delta-H$_{4}$NBr
functional: GGA-PBEsol
ΔH$_{f}$: -0.7 eV/atom
experiment: H4NBr (solid, Pm-3m): formation enthalpy -270.8 kJ/mol (298 K)

ε-gallium selenide, 2D form, 1L
functional: DFT-LDA
remark: doubtful: it includes the strain energy of another functional's geometry
ΔH$_{f}$: -0.5 eV/atom

HfSc$_{3}$N$_{4}$ in Pm$\bar{3}$m, #221
functional: GGA-PBEsol
ΔH$_{f}$: -2.1 eV/atom

SnSiO4 in P2
functional: GGA-PBEsol
ΔH$_{f}$: -2.1 eV/atom

ordered Mg$_{1.5}$Cd$_{0.5}$NI in Cmm2, #35
functional: PET-OMat-S (machine-learned potential)
ΔH$_{f}$: -0.5 eV/atom

ordered Cd$_{0.5}$Zn$_{0.5}$S$_{0.5}$Se$_{0.5}$ in Pmc2$_{1}$, #26
functional: GGA-PBEsol
ΔH$_{f}$: -0.6 eV/atom

HfNb$_{5}$N$_{6}$ in P$\bar{6}$m2, #187
functional: vdW-DF-C09
remark: doubtful: it includes the strain energy of another functional's geometry
ΔH$_{f}$: -1.7 eV/atom

WAu$_{7}$ in Im$\bar{3}$m, #229
functional: GGA-PBE
ΔH$_{f}$: 0.4 eV/atom

iron diboride (FeB$_{2}$) in Pnma, #62
functional: r²SCAN
ΔH$_{f}$: -0.1 eV/atom

LaZn3PbSi in P63/mmc
functional: revTPSS
remark: doubtful: it includes the strain energy of another functional's geometry
ΔH$_{f}$: 0.0 eV/atom

Ge$_{2}$SbInS$_{5}$ in P3m1, #156, 2D form, 1L
functional: rVV10
ΔH$_{f}$: -0.4 eV/atom

Fe3Ni2 in C2/m
functional: MACE-MPA-0 (machine-learned potential)
ΔH$_{f}$: 0.0 eV/atom

Sc$_{2}$In$_{2}$AlGaN$_{6}$ in Cm, #8
functional: PET-MAD-S 1.6+D3(BJ) (machine-learned potential)
ΔH$_{f}$: -1.0 eV/atom

ZrTiSeS3 in Amm2
functional: GGA-PBE
remark: doubtful: it includes the strain energy of another functional's geometry
ΔH$_{f}$: -1.2 eV/atom

ordered Ba$_{0.5}$Sr$_{1.5}$CaMoO$_{6}$ in P$\bar{4}$m2, #115
functional: GGA-PBE
ΔH$_{f}$: -2.7 eV/atom

Cs4SnPb3I12 in Pm
functional: revPBE
remark: doubtful: it includes the strain energy of another functional's geometry
ΔH$_{f}$: -1.1 eV/atom

ordered In$_{0.5}$Al$_{0.5}$ in Pm, #6
functional: PET-OMat-S (machine-learned potential)
remark: doubtful: it relaxed to a cell whose proportions differ from the given one's by over 8%
ΔH$_{f}$: 0.1 eV/atom

CdHg$_{2}$Zn$_{3}$Se$_{3}$Te$_{3}$ in P31m, #157
functional: PET-OMAD-S+D3(BJ) (machine-learned potential)
ΔH$_{f}$: -0.3 eV/atom

LuScTaNbO$_{8}$ in P2, #3
functional: AM05
remark: doubtful: it includes the strain energy of another functional's geometry
ΔH$_{f}$: -3.1 eV/atom

Ba$_{2}$CaPbO in P4/mmm, #123
functional: SCAN
remark: doubtful: it includes the strain energy of another functional's geometry
ΔH$_{f}$: -1.6 eV/atom

YLuB$_{4}$C$_{4}$ in P4/m, #83
functional: r²SCAN
ΔH$_{f}$: -0.6 eV/atom

rubidium ozonide (RbO$_{3}$) in I4/mcm, #140
functional: SevenNet-l3i5 (machine-learned potential)
ΔH$_{f}$: -0.6 eV/atom

Li5NCl2 in R-3m
functional: r²SCAN
ΔH$_{f}$: -1.3 eV/atom

Ba$_{4}$Ta$_{2}$O$_{9}$ in P6$_{3}$/m, #176
functional: r²SCAN
ΔH$_{f}$: -3.2 eV/atom

BiSb$_{3}$Te$_{6}$ in Pm, #6, 2D form, 1L
functional: LAK
remark: doubtful: it includes the strain energy of another functional's geometry
ΔH$_{f}$: 0.0 eV/atom

2H-tungsten ditelluride
functional: rev-vdW-DF2
ΔH$_{f}$: 0.0 eV/atom
experiment: WTe2 (Pmn21): formation enthalpy -38 kJ/mol (single crystal, 298.15 K, fluorine combustion calorimetry)

Na2In3Sn3 in Pmmm
functional: PET-OMat-S (machine-learned potential)
ΔH$_{f}$: -0.1 eV/atom

PtTe in P6$_{3}$/mmc, #194
functional: PET-OMat-S (machine-learned potential)
ΔH$_{f}$: -0.2 eV/atom

K$_{3}$AuSi$_{4}$ in Pmmn, #59
functional: PET-MAD-S 1.6 (machine-learned potential)
ΔH$_{f}$: -0.2 eV/atom

AgHg$_{3}$Li$_{12}$ in Pm$\bar{3}$m, #221
functional: SevenNet-l3i5 (machine-learned potential)
ΔH$_{f}$: -0.3 eV/atom

rutile tin dioxide
functional: MACE-MPA-0 (machine-learned potential)
ΔH$_{f}$: -1.8 eV/atom
experiment: formation enthalpy -580.7 kJ/mol (tetragonal, 298 K)

SrPbZrTiO6 in Pmm2
functional: rSCAN
remark: doubtful: it includes the strain energy of another functional's geometry
ΔH$_{f}$: -3.1 eV/atom